Computed values

compound, case, functional, remark, result
amorphous In-Ga oxide (In:Ga = 1:5), "O atom (neighbours Ga at 1.83 Å (which has 4 O), Ga at 1.97 Å (5 O), In at 2.07 Å (4 O); 2.43 Å from the defect) at an O vacancy holding one H (charge +1; as H on metal; the missing O was bonded to 1 In and 2 Ga; nearest metals Ga at 1.7 Å, In at 2.2 Å, Ga at 2.8 Å, Ga at 3.0 Å and Ga at 3.3 Å)", LAK on r2SCAN geometries, such values missed their lab check; a learned potential made the glass; includes a lasting rearrangement of the glass, oxygen-17 quadrupolar coupling C_Q 5.31 MHz; EFG asymmetry parameter η 0.56
amorphous indium gallium zinc oxide with an atomic ratio of In:Ga:Zn = 1:2:1, "O atom (bonded to 1 In, 1 Ga and 1 Zn; 3.30 Å from the defect) at an O vacancy holding one H (charge +1; as H on metal; the missing O was bonded to 1 In and 2 Ga; nearest metals Ga at 1.8 Å, Ga at 2.2 Å, In at 3.3 Å, In at 3.4 Å and Ga at 3.5 Å)", HSE06 on r2SCAN geometries, such values missed their lab check; a learned potential made the glass, oxygen-17 quadrupolar coupling C_Q 4.01 MHz
amorphous oxide of In and Ga in the atomic ratio 1:2, "O atom (bonded to 1 In and 2 Ga; 2.73 Å from the defect) at an O vacancy holding one H (charge +1; as H on metal; the missing O was bonded to 2 In and 1 Ga; nearest metals Ga at 1.7 Å, In at 2.1 Å, In at 2.3 Å, Ga at 3.4 Å and Ga at 3.5 Å)", r2SCAN, such values missed their lab check; a learned potential made the glass, oxygen-17 quadrupolar coupling C_Q 6.36 MHz; EFG asymmetry parameter η 0.34
amorphous indium gallium zinc oxide with an atomic ratio of In:Ga:Zn = 1:4:1, "O atom (bonded to 1 In and 2 Ga; 3.84 Å from the defect) at an O vacancy (charge +2; the missing O was bonded to 2 Ga and 1 Zn; nearest metals Ga at 1.9 Å, Zn at 2.1 Å, Ga at 2.6 Å, Ga at 3.4 Å and Ga at 3.4 Å)", r2SCAN, "such values missed their lab check; a learned potential made the glass; includes a lasting rearrangement of the glass; the sign means little, as η is near 1", oxygen-17 quadrupolar coupling C_Q -2.46 MHz; EFG asymmetry parameter η 0.94
amorphous oxide of In and Ga in the atomic ratio 2:1, "O atom (bonded to 2 In and 1 Ga; 2.93 Å from the defect) at an O vacancy holding one H (charge -1; as H on metal; the missing O was bonded to 2 In and 1 Ga; nearest metals Ga at 1.5 Å, In at 2.0 Å, In at 2.6 Å, In at 3.2 Å and Ga at 3.2 Å)", HSE06 on r2SCAN geometries, "such values missed their lab check; a learned potential made the glass; it may ionize in a larger cell; metals trap two of the electrons, and in HSE06 such forms are almost never as stable as charge +1", oxygen-17 quadrupolar coupling C_Q 6.14 MHz
amorphous indium gallium zinc oxide with an atomic ratio of In:Ga:Zn = 5:1:6, "O atom (bonded to 1 In, 1 Ga and 2 Zn; 3.51 Å from the defect) at interstitial H (charge -1; as a hydroxyl; nearest metals Zn at 2.6 Å, In at 2.7 Å, Ga at 2.8 Å, In at 2.9 Å and In at 2.9 Å)", LAK on r2SCAN geometries, "such values missed their lab check; a learned potential made the glass; it may ionize in a larger cell; metals trap two of the electrons, and in HSE06 such forms are almost never as stable as charge +1", oxygen-17 quadrupolar coupling C_Q -4.72 MHz
amorphous indium gallium zinc oxide with an atomic ratio of In:Ga:Zn = 2:1:2, "O atom (bonded to 2 In, 1 Ga and 1 Zn at 1.87 to 2.38 Å), defect-free, melt-quenched sample 5", r2SCAN with semicore states, such values missed their lab check; a learned potential made the glass, oxygen-17 quadrupolar coupling C_Q 3.56 MHz
amorphous InGaZnO4, "O atom (bonded to 3 In and 1 Zn; 2.78 Å from the defect) at an O vacancy with one H 3.4 Å away (charge -1; as H on metal; the missing O was bonded to 3 In and 1 Ga; the metals nearest to the vacant site are Ga at 1.5 Å, Zn at 1.9 Å, Ga at 2.2 Å, Zn at 3.2 Å and Ga at 3.3 Å)", LAK on r2SCAN geometries, "such values missed their lab check; a learned potential made the glass; metals trap two of the electrons, and in HSE06 such forms are almost never as stable as charge +1", oxygen-17 quadrupolar coupling C_Q 1.26 MHz
amorphous In-Zn oxide (In:Zn = 1:5), "O atom (bonded to 4 Zn; 3.23 Å from the defect) at an O vacancy (charge +2; the missing O was bonded to 2 In and 2 Zn; nearest metals In at 2.4 Å, In at 2.5 Å, Zn at 2.6 Å, Zn at 2.6 Å and Zn at 3.4 Å)", LAK on r2SCAN geometries, such values missed their lab check; a learned potential made the glass, oxygen-17 quadrupolar coupling C_Q 2.31 MHz
amorphous indium gallium zinc oxide with an atomic ratio of In:Ga:Zn = 3:1:1, "O atom (bonded to 1 In, 1 Ga and 2 Zn; to 1 In, 1 Ga and 1 Zn without the defect; 3.34 Å from the defect) at interstitial H (charge -1; as a hydroxyl; nearest metals Ga at 2.6 Å, Ga at 2.7 Å, In at 2.7 Å, In at 2.8 Å and In at 3.2 Å)", r2SCAN, "such values missed their lab check; a learned potential made the glass; metals trap two of the electrons, and in HSE06 such forms are almost never as stable as charge +1", oxygen-17 quadrupolar coupling C_Q 3.63 MHz; EFG asymmetry parameter η 0.75
amorphous oxide of Ga and Zn in the atomic ratio 1:5, "O atom (bonded to 1 Ga and 3 Zn; 3.40 Å from the defect) at an O vacancy (charge 0; the missing O was bonded to 4 Zn; nearest metals Zn at 1.6 Å, Zn at 1.7 Å, Zn at 1.9 Å, Zn at 2.4 Å and Zn at 3.1 Å)", HSE06 on r2SCAN geometries, such values missed their lab check; a learned potential made the glass, oxygen-17 quadrupolar coupling C_Q 5.17 MHz
amorphous indium gallium zinc oxide with an atomic ratio of In:Ga:Zn = 3:2:1, "O atom (bonded to 3 In and 1 Zn; 2.42 Å from the defect) at an O vacancy (charge +2; the missing O was bonded to 1 In, 1 Ga and 2 Zn; nearest metals Ga at 2.3 Å, Zn at 2.3 Å, Zn at 2.5 Å, In at 2.6 Å and Zn at 3.1 Å)", r2SCAN, such values missed their lab check; a learned potential made the glass, oxygen-17 quadrupolar coupling C_Q 5.73 MHz; EFG asymmetry parameter η 0.51
amorphous indium gallium zinc oxide with an atomic ratio of In:Ga:Zn = 1:3:6, "O atom (bonded to 2 Ga and 1 Zn; 3.03 Å from the defect) at an O vacancy (charge 0; the missing O was bonded to 2 Ga and 2 Zn; nearest metals Ga at 1.5 Å, Zn at 1.6 Å, Zn at 2.3 Å, Ga at 2.7 Å and Ga at 3.5 Å)", HSE06 on r2SCAN geometries, such values missed their lab check; a learned potential made the glass, oxygen-17 quadrupolar coupling C_Q 3.79 MHz
amorphous oxide of Ga and Zn in the atomic ratio 5:1, "O atom (bonded to 2 Ga and 1 Zn; 2.87 Å from the defect) at an O vacancy holding one H (charge -1; as H on metal; the missing O was bonded to 3 Ga; nearest metals Ga at 1.8 Å, Ga at 1.8 Å, Ga at 1.9 Å, Zn at 3.6 Å and Ga at 3.6 Å)", LAK on r2SCAN geometries, such values missed their lab check; a learned potential made the glass; metals trap two of the electrons, oxygen-17 quadrupolar coupling C_Q 4.88 MHz
amorphous oxide of In and Ga in the atomic ratio 1:1, "O atom (bonded to 1 In and 2 Ga; 3.52 Å from the defect) at an O vacancy (charge +2; the missing O was bonded to 1 In and 2 Ga; nearest metals Ga at 2.1 Å, In at 2.3 Å, Ga at 2.4 Å, Ga at 3.0 Å and In at 3.5 Å)", HSE06 on r2SCAN geometries, such values missed their lab check; a learned potential made the glass, oxygen-17 quadrupolar coupling C_Q 7.32 MHz
amorphous In-Ga-Zn oxide (In:Ga:Zn = 10:1:1), "O atom (bonded to 3 In; 2.96 Å from the defect) at interstitial H (charge +1; as a hydroxyl; nearest metals In at 2.7 Å, In at 2.7 Å, In at 2.7 Å, In at 3.2 Å and In at 3.2 Å)", r2SCAN, such values missed their lab check; a learned potential made the glass; the structure isn't a minimum in HSE06, oxygen-17 quadrupolar coupling C_Q -1.91 MHz; EFG asymmetry parameter η 0.70
amorphous oxide of Ga and Zn in the atomic ratio 1:1, "O atom (bonded to 1 Ga and 2 Zn; 3.88 Å from the defect) at interstitial H (charge -1; as a hydroxyl; nearest metals Zn at 2.2 Å, Zn at 2.5 Å, Ga at 2.7 Å, Ga at 2.8 Å and Ga at 3.0 Å)", LAK on r2SCAN geometries, such values missed their lab check; a learned potential made the glass; metals trap two of the electrons, oxygen-17 quadrupolar coupling C_Q -3.02 MHz
amorphous oxide of In and Zn in the atomic ratio 5:1, "O atom (bonded to 4 In; 3.35 Å from the defect) at an O vacancy (charge 0; the missing O was bonded to 3 In; nearest metals In at 1.8 Å, In at 1.9 Å, In at 2.2 Å, Zn at 3.4 Å and Zn at 3.5 Å)", LAK on r2SCAN geometries, such values missed their lab check; a learned potential made the glass; it may ionize in a larger cell; includes a lasting rearrangement of the glass, oxygen-17 quadrupolar coupling C_Q 2.88 MHz
amorphous oxide of In and Zn in the atomic ratio 1:1, "O atom (bonded to 4 Zn at 1.91 to 2.09 Å), defect-free, melt-quenched sample 7", r2SCAN with semicore states, "such values missed their lab check; a learned potential made the glass; the sign means little, as η is near 1", oxygen-17 quadrupolar coupling C_Q -2.13 MHz
amorphous In-Ga-Zn oxide (In:Ga:Zn = 1:3:2), "O atom (bonded to 1 In and 2 Ga at 1.87 to 2.18 Å), defect-free, quenched sample 8", LAK on r2SCAN geometries, such values missed their lab check; a learned potential made the glass, oxygen-17 quadrupolar coupling C_Q 3.86 MHz
amorphous indium gallium zinc oxide with an atomic ratio of In:Ga:Zn = 1:1:2, "O atom (bonded to 1 In, 1 Ga and 2 Zn; 3.01 Å from the defect) at interstitial H (charge -1; as a hydroxyl; nearest metals Zn at 2.4 Å, Zn at 2.5 Å, Zn at 2.6 Å, Zn at 2.7 Å and In at 2.8 Å)", LAK on r2SCAN geometries, "such values missed their lab check; a learned potential made the glass; it may ionize in a larger cell; metals trap two of the electrons, and in HSE06 such forms are almost never as stable as charge +1; the sign means little, as η is near 1", oxygen-17 quadrupolar coupling C_Q -2.05 MHz
amorphous indium gallium zinc oxide with an atomic ratio of In:Ga:Zn = 4:1:1, "O atom (bonded to 4 In; 3.65 Å from the defect) at interstitial H (charge -1; as a hydroxyl; nearest metals Zn at 2.5 Å, In at 2.5 Å, In at 2.7 Å, In at 2.8 Å and In at 3.0 Å)", HSE06 on r2SCAN geometries, "such values missed their lab check; a learned potential made the glass; metals trap two of the electrons, and in HSE06 such forms are almost never as stable as charge +1; includes a lasting rearrangement of the glass; the sign means little, as η is near 1", oxygen-17 quadrupolar coupling C_Q 1.11 MHz
amorphous Ga-Zn oxide (Ga:Zn = 2:1), "O atom (neighbours Ga at 1.88 Å (which has 4 O), Ga at 1.91 Å (4 O), Ga at 1.91 Å (4 O); 2.65 Å from the defect) at interstitial H (charge -1; as H on metal; nearest metals Zn at 1.7 Å, Zn at 1.7 Å, Ga at 2.5 Å, Ga at 3.1 Å and Ga at 3.3 Å)", r2SCAN, such values missed their lab check; a learned potential made the glass; usually not the lowest form at this charge; includes a lasting rearrangement of the glass, oxygen-17 quadrupolar coupling C_Q 6.39 MHz; EFG asymmetry parameter η 0.31
amorphous oxide of In and Ga in the atomic ratio 3:1, "O atom (bonded to 3 In; 2.68 Å from the defect) at interstitial H (charge -1; as H on metal; nearest metals In at 1.8 Å, In at 2.1 Å, In at 2.3 Å, In at 2.8 Å and In at 3.5 Å)", HSE06 on r2SCAN geometries, "such values missed their lab check; a learned potential made the glass; usually not the lowest form at this charge; the sign means little, as η is near 1", oxygen-17 quadrupolar coupling C_Q -1.94 MHz